Crystal & System & Method & Remark & Result \\
\hline
a Si dangling bond (backed by three Si) near the interface of SiO2 on Si0.75Ge0.25(001) strained to Si & 0.8 Å into the Si0.75Ge0.25 from interface 2, total charge 0, reaction: Si• + HF → Si-F + H & r2SCAN+rVV10 & one path at one site in one model; the released atom ends up bonded, not free; not checked against measurements & initial-state energy on the reaction path, measured from the bare neutral dangling bond and isolated HF -0.28 eV; ΔE$_{TS}$ vs. DB⁰ + HF(g) 0.76 eV; total-energy change from separated reactants to separated products 0.27 eV \\
O_3≡Si• defect near the SiO$_2$/Si(001) interface (model 3) & 3.6 Å into the amorphous SiO2 from interface 2, total charge 0, reaction: Si• + HF → Si-F + H & HSE06 & one path at one site in one model; the released atom ends up bonded, not free; not checked against measurements & initial-state energy on the reaction path, measured from the bare neutral dangling bond and isolated HF -0.33 eV; total-energy change from separated reactants to separated products -0.99 eV \\
a C dangling bond (backed by three C, a C on a Si site of the top layer) near the interface of SiO2 on the polar faces of 4H-SiC (model 4) & 0.9 Å into the 4H-SiC from interface 1, the Si face, (0001), of 4H-SiC against SiO2, total charge 0, reaction: C• + HF → C-F + H & HSE06 & one path at one site in one model; not checked against measurements & initial-state energy on the reaction path, measured from the bare neutral dangling bond and isolated HF -0.03 eV; ΔE$_{TS}$ vs. DB⁰ + HF(g) 2.66 eV; relative energy of the final state (zero: separated neutral dangling bond and HF gas molecule) 1.69 eV; total-energy change from separated reactants to separated products 1.54 eV \\